vacant Ge site near the interface between a pseudomorphic Si0.5Ge0.5 layer and its Si(001) substrate, 7.8 Å into the Si0.5Ge0.5 from interface 1, at a site bonded to 2 Ge + 2 Si by HSE06 hybrid DFT (remark: one site in one model; a nearby site is lower; a lower state of another sort isn't counted; this method missed its lab check) -> vertical CTL from q = 0 to q = -1 with respect to the Si0.5Ge0.5 VBM 0.50 eV, Franck-Condon relaxation energy in charge state -1 after the vertical transition from 0 0.16 eV, vertical CTL from q = -1 to q = 0 with respect to the Si0.5Ge0.5 VBM 0.20 eV, Franck-Condon relaxation energy in charge state 0 after the vertical transition from -1 0.14 eV, 1D configuration coordinate offset ΔQ, charge states 0/-1 3.0 amu^½ Å
gaseous AlMe2(iPr), name: isopropyldimethylaluminium by CCSD(T)//ωB97X-D3(BJ) (remark: not checked against measurements; the ion is at best metastable) -> EA (adiabatic) 0.10 eV, E(neutral) − E(anion) at the anion's equilibrium geometry 0.78 eV